Cu2Au2Ni3CoN2 [Fmmm] | PBEsol+DMFT | largest lasting magnetic moment of any d shell in the paramagnetic regime 1.197 Bohr magnetons | max. instantaneous d moment 1.647 Bohr magnetons
V2MoSi [P42/mmc], neutral Mo vacancy, 32-atom cell, from the pure elements | r²SCAN+D3(BJ)-ATM (remark: doubtful: it includes the strain energy of another functional's geometry) | formation enthalpy 2.9 eV
Zn4Ag(001) slab [C2/m], thickness t = 11.6 Å | HSE06 | workfunction 4.1 eV
Ga4Au7Y3 [P-1], neutral missing yttrium atom (site 1 of 2), 28-atom cell, chemical potentials of the pure elements | r²SCAN+SOC (remark: doubtful: it includes the strain energy of another functional's geometry) | formation enthalpy 3.0 eV
HfTaNb [I4mm] | WC | near-Fermi-level density of states (DOS, window half-width ≈ 0.2 eV) 1.332 states/eV per atom | ⟨v_F⟩ 3.735 10⁵ m/s
gamma-TeO2, arsenic dopant on an oxygen site (next to 1 Te), 1/16 substitution | PBEsol | energy of substitution 4.1 eV
CuPdHf(110) slab [P4/mmm], thickness t = 9.5 Å | vdW-DF-C09 | workfunction 4.1 eV
SrBaTe2 [R-3m], neutral missing tellurium atom, 28-atom cell, chemical potentials of the pure elements | PET-OMat-S (machine-learned potential) | formation enthalpy 3.9 eV
AgNi2Si, film, in (110) orientation,, thickness t ≈ 8 Å (ordered-cell indices), Au substitution at the outermost Ag sites | PBEsol | near-Fermi-level density of states (DOS, window half-width ≈ 0.2 eV) 0.511 states/eV per atom
PdNbTiHf(110) slab [P4mm], thickness t = 9.2 Å | r²SCAN+D3(BJ)-ATM | workfunction 4.2 eV
Ag4In [I4/m] | PBEsol | near-Fermi-level density of states (DOS, window half-width ≈ 0.4 eV) 0.282 states/eV per atom
Ti3V2C5 [C2/m] | optB88-vdW (remark: doubtful: it includes the strain energy of another functional's geometry) | heat of formation -0.8 eV atom⁻¹
Hg2CdTe3 [F222] | PBEsol | heat of formation -0.1 eV atom⁻¹
Mo2Ta2CN [P-3m1] | MVS | near-Fermi-level density of states (DOS, window half-width ≈ 0.2 eV) 0.543 states/eV per atom
Ti5O9 [P-1], Co substituting for Ti (site 5 of 6), 1 in 10 | r2SCAN | a-axis lattice constant 5.597 angstrom | b 7.090 angstrom | unit-cell edge length c 8.479 angstrom | mean dopant–neighbour distance over the 6 closest atoms 2.060 angstrom | lattice volume change on a per-atom basis -0.148 %
TiPtSi2 [Pmn21] | BEEF-vdW (remark: doubtful: it includes the strain energy of another functional's geometry) | heat of formation -0.5 eV atom⁻¹
CaAgCu3Ni [Cm] | r2SCAN | near-Fermi-level density of states (DOS, window half-width ≈ 0.4 eV) 0.341 states/eV per atom | shear modulus (VRH average) 47.59 GPa | VRH Young's modulus 124.6 GPa | excess enthalpy over a mechanical mixture of F-43m CaAgCu4 and F-43m CaAgNi4 -17.11 meV/atom | Voigt-Reuss-Hill Poisson ratio ν_VRH 0.309 | longitudinal sound velocity v_l (polycrystalline) 4.777 km/s
c-Zr3N4 [I-43d], potassium dopant on a zirconium site, 1/12 substitution | LDA (remark: doubtful: it includes the strain energy of another functional's geometry) | energy of substitution 7.0 eV
Ir8V [I4/mmm] | HSE06 (remark: doubtful: it includes the strain energy of another functional's geometry) | heat of formation -0.2 eV atom⁻¹
MnScSi(100) slab [P4/nmm], thickness t = 9.4 Å | mBEEF | near-Fermi-level density of states (DOS, window half-width ≈ 0.2 eV) 0.595 states/eV per atom | spin polarization P close to the Fermi level -10.47 % | largest on-site spin moment 3.431 Bohr magnetons
Zr2Rh2Ag [P4/mbm] | PBEsol | bulk modulus B 159 GPa
CsBr(11-20) slab [P63/mmc], thickness t = 12.4 Å | HSE06 | electron affinity 1.2 eV
Tl2PtCl4Br2 [I4/mmm], Bi substituting for Pt, 1 in 4 | OFR2 (remark: doubtful: it includes the strain energy of another functional's geometry) | energy of substitution -0.5 eV
Zn7Ir5Sr [C2], gallium dopant on a zinc site (next to 4 Ir and 6 Zn), 1/14 substitution | rev-vdW-DF2 (remark: doubtful: it includes the strain energy of another functional's geometry) | energy of substitution -0.3 eV